DFT results

compound	symmetry	case	theory	result
cubic TiFeTe	F-43m, no. 216	temperature: 300	Boltzmann equation in r2SCAN	r²SCAN-calculated mean κph at room temperature 25.2 W/mK; worst-direction phonon thermal conductivity kph at room temperature (Boltzmann transport, r2SCAN) 25.22 W/mK; anisotropy factor κ_lat(max)/κ_lat(min) at room temperature from the BTE with the r2SCAN meta-GGA 1.00; ⟨Γ/ω⟩ (phonon BTE, r2SCAN, 300 K) 0.4 %; off-diagonal share of the lattice thermal conductivity at room temperature from r2SCAN Boltzmann transport 0.0 %
tetragonal lithium calcium silicate	I-42m, no. 121	temperature: 300	Boltzmann equation in r2SCAN	r²SCAN-calculated mean κph at room temperature 7.91 W/mK; worst-direction phonon thermal conductivity kph at room temperature (Boltzmann transport, r2SCAN) 5.84 W/mK; anisotropy factor κ_lat(max)/κ_lat(min) at room temperature from the BTE with the r2SCAN meta-GGA 1.53; ⟨Γ/ω⟩ (phonon BTE, r2SCAN, 300 K) 1.7 %; off-diagonal share of the lattice thermal conductivity at room temperature from r2SCAN Boltzmann transport 5 %
triclinic GaLiF3	P-1, no. 2	temperature: 300	Boltzmann equation in r2SCAN	r²SCAN-calculated mean κph at room temperature 2.22 W/mK
Ca3Y2Ti3O12	Ia-3d	temperature: 300	Boltzmann equation in r2SCAN	r²SCAN-calculated mean κph at room temperature 2.19 W/mK; worst-direction phonon thermal conductivity kph at room temperature (Boltzmann transport, r2SCAN) 2.19 W/mK; anisotropy factor κ_lat(max)/κ_lat(min) at room temperature from the BTE with the r2SCAN meta-GGA 1.00; ⟨Γ/ω⟩ (phonon BTE, r2SCAN, 300 K) 2.9 %; off-diagonal share of the lattice thermal conductivity at room temperature from r2SCAN Boltzmann transport 40 %